Simulation summary

## orthorhombic RbHS (rubidium bisulfide) (Cmcm, orthorhombic), at 4.5 gigapascals
HSE results
calculated VBM–CBM gap: 4.14 eV

## monoclinic Zn2SnGe2O8 (C2/m, monoclinic)
HSE results
remark: doubtful: it includes the strain energy of another functional's geometry
E_mix (ref. Zn2Ge3O8 and Zn2Sn3O8, both C2/m): 29.49 meV/atom

## tetragonal MnFe2Pd (I4/mmm, tetragonal)
GGA-PBEsol results
remark: not the ground state
lowest zone-centre optic mode frequency (negative when imaginary): 155.9 cm-1

## orthorhombic Rb2Cu2HfS4 (C222, orthorhombic)
PET-OMat-S (machine-learned potential) results
remark: without LO-TO splitting
highest-frequency Γ mode without LO–TO splitting: 381 cm-1

## orthorhombic RbKPdCl4 (Pmmm, orthorhombic)
GGA-PBEsol results
mean atomic volume: 30.1 A^3/atom

## LaPtAl4Ge2 (R-3m)
DFT-LDA results
calculated VBM–CBM gap: 0.00 eV

## orthorhombic Pb2Sb2O4BrCl (Amm2, orthorhombic), -1.6% uniaxial deformation along [001]
r²SCAN results
lowest zone-centre optic mode frequency (negative when imaginary): 56.89 cm-1
average high-frequency dielectric constant: 5.434
polarization-averaged long-wavelength refractive index: 2.331

## cubic Ba2ZrNbO6 (Fm-3m, cubic)
GGA-PBEsol results
remark: doubtful: two programs disagree under PBEsol
lowest zone-centre optic mode frequency (negative when imaginary): 107.6 cm-1